Calculated properties

wurtzite AlN in P6$_{3}$mc, no. 186, (B$_{\mathrm{Al}}$–Y$_{\mathrm{Al}}$) defect complex, charge -1, spin 1/2, about Cs symmetry, nucleus: N with 1 B at 1.52 Å, 2 Al at 1.86 Å and 1 Y at 2.17 Å, 1.52 Å from the atom with the most spin by HSE06 (remark: the sign means little, as η is near 1) => quadrupole coupling eQVzz/h of ¹⁴N 1.47 MHz, field-gradient asymmetry η 0.97